{"compound": "Ru3Ga2B2", "space_group": "Cmmm", "method": "r²SCAN", "volume per atom [Å³/atom]": 11}
{"compound": "A15 Cr3Ru", "space_group": "Pm-3n", "method": "MACE-MPA-0 (machine-learned potential)", "volume per atom [Å³/atom]": 12}
{"compound": "Ba6Bi3N2", "space_group": "I4/mmm", "method": "HISS", "remark": "doubtful: it relaxed to a cell whose proportions differ from the given one's by over 8%", "volume per atom [Å³/atom]": 37}
{"compound": "Ni4Au3", "space_group": "I4/mmm", "system": "no spin", "method": "r²SCAN", "volume per atom [Å³/atom]": 13}